First-principles data

formula  system  theory  remark  ⁴⁷Ti Fermi contact term a_iso [MHz]  axial component of the ⁴⁷Ti hyperfine tensor, (A∥ − a_iso)/2 [MHz]
rutile (TiO2)  Tc-for-Ti substitution, charge 0, spin 3/2, about D2h symmetry, nucleus: Ti with 6 O at 1.93 to 2.00 Å, 3.57 Å from the atom with the most spin, mean of 4 alike  DD-PBE0 on HSE06 geometries  hardly checked against measurements for such a metal  -0.23  -0.18